Computed values

PBEsol gives TiWRu6Al4 intermetallic (Pmmm, #47) (superlattice, 1/1 stacking) a DOS within ~0.4 eV of EF of 0.505 states/eV per atom.
PBEsol gives RhSnPb (Pba2) (2 + 2 superlattice) a DOS within ~0.4 eV of EF of 0.431 states/eV per atom.
r2SCAN predicts that Li2Au2Ni (Pmmn) (2 + 2 superlattice) (remark: doubtful: the average over energy may be far from the value at the Fermi level itself, and can even change the other way) has a DOS within ~0.4 eV of EF of 0.449 states/eV per atom.
LDA predicts that CrC (chromium carbide) (P6_3/mmc, #194) has a DOS within ~0.4 eV of EF of 0.568 states/eV per atom.